DFT results

hydroxylated (-111) surface of monoclinic ZrO2 with 4.5 bridging OH groups per nm², surface Zr atom (bonded to 6 O, and to Cl of the adsorbate; 1.5 Å below the adsorbate-free surface's top heavy atom; one of 2 alike) beside intact adsorbed TiCl4, adsorbate coverage of 0.75 per nm² / r2SCAN ΔSCF on r2SCAN+rVV10 geometries (remark: its lab check passed, but had no case like this; a bond of the surface opens; less sure for a transition metal in a compound) / Zr 3d5/2 binding energy shift relative to the substrate peak: 0.15 eV / Zr 3d5/2 initial-state shift vs. the substrate line: 0.12 eV / final-state term of ΔE_B(Zr 3d5/2) relative to the substrate peak: 0.03 eV